HSE06 on r²SCAN geometries run on amorphous InGaZnO₄ with a low mass density of 4.75 g cm⁻³, O atom (bonded to 1 In and 2 Ga; 2.58 Å from the defect) at an O vacancy holding two H (charge 0; as two H on metals; the missing O was bonded to 2 In, 1 Ga and 1 Zn; nearest metals In at 2.0 Å, Ga at 2.3 Å, In at 2.5 Å, Zn at 2.5 Å and Zn at 3.4 Å) (remark: such values missed their lab check; a learned potential made the glass) finished: ¹⁷O quadrupolar coupling constant C_Q = -5.90 MHz